CdBe3SeTe3 (space group R3m, rhombohedral), at 2 GPa by SCAN+rVV10 => volume 23 Å³ per atom
ordered Zn0.8Hg0.2S (space group R3m, rhombohedral) by DFT (PBEsol) => elastic constant C13 47.89 GPa, elastic constant C33 138.0 GPa, elastic constant C44 25.61 GPa, Poisson's ratio (Hill average) 0.325, longitudinal speed of sound in a polycrystal 4.701 km/s, transverse speed of sound in a polycrystal 2.392 km/s
Ag7Pt (space group Fm-3m, cubic) by BEEF-vdW => formation energy 0.0 eV per atom
ScCoH6 (space group R-3m, rhombohedral) by WC => electron effective mass 0.88 electron masses
LaZrN2 (space group R-3m, rhombohedral), on the lattice of YZrN2 by DFT (PBEsol) => density of states within about 0.2 eV of the Fermi level 0.229 states/eV per atom, mean Fermi velocity 8.198 10⁵ m/s, Drude plasma energy (mean over directions) 5.844 eV, Drude plasma energy (in the basal plane) 5.599 eV, Drude plasma energy (along c) 6.305 eV, resistivity times mean free path, ρλ (mean over directions) 12.44 10⁻¹⁶ Ω m²
LaAlF6 (space group Fm-3m) by r2SCAN meta-GGA (remark: without LO-TO splitting) => highest zone-center phonon 634 cm⁻¹
Y4Cu3Ir (space group Im-3m) by DFT (PBEsol) => formation energy -0.4 eV per atom
Cs2SeS2 (space group Cmc21, orthorhombic) by PET-OMat-S (machine-learned potential) => volume 38 Å³ per atom